DFT-r2SCAN run on Y3Ni2Ag3 [P-62m], -2% (0001) biaxial strain finished: calculated energy band gap = 0.00 eV
DFT-PBEsol run on magnesium orthogermanate [I-42d] finished: me* = 0.35 m0